First-principles data

crystal, system, theory, remark, stable charge state q at E_F = E_V (4H-SiC) [e], equilibrium charge state at E_F = E_C in 4H-SiC [e]
"a C dangling bond (backed by three C, a C on a Si site of the top layer) with As in place of the C near the interface of SiO2 on the polar faces of 4H-SiC (model 4)", "1.1 Å into the 4H-SiC from interface 1, the Si face, (0001), of 4H-SiC against SiO2", HISS, one site in one model; shallow levels aren't counted, 1, 0.00